Computed values

Y₂Ir₃Si₅(021) slab (Ibam)
functional: DFT (LDA)
specific surface energy: 1.95 J m⁻²

NbIrSi (Pnma), neutral Nb vacancy
functional: DFT-r2SCAN
vacancy-induced change in total magnetic moment: 0.00 μB

RbSbSe₂ (P-1)
functional: DD-r²SCANH with spin-orbit coupling
DD-r2SCANH minimum direct gap minus fundamental gap: 0.03 eV

Sc₃Bi₂Se(103) slab (Fddd)
functional: r²SCAN+rVV10
workfunction: 3.73 eV